First-principles data

HfZrO4 (P-1), Ba on Zr's site, an ordered alloy; r2SCAN; Bader charge of the Ba atom (defect charge +4) 1.60 e; Bader charge of the Ba atom (defect charge 0) 1.56 e; Bader charge of the Ba atom (defect charge -2) 1.52 e